cubic perovskite cesium cadmium fluoride by PBEsol+D3(BJ) → electron band mass 0.39 m0
Tl₄Ga₄SSe₇ (P3m1) by r2SCAN+D3(BJ) → calculated density 6.419 g/cm³, average nearest-neighbor distance 2.566 Å, a 3.900 Å, c 33.02 Å, ⟨d_NN⟩ (Tl site, 4-fold coordination) 2.709 Å
Na₂LiFeF₆ (P3̄m1) by HSEsol → maximum atom-resolved spin moment 4.322 μ_B
WZr2TiSi4 (Pm) by rVV10 (remark: doubtful: it includes the strain energy of another functional's geometry) → E_f -0.52 eV/atom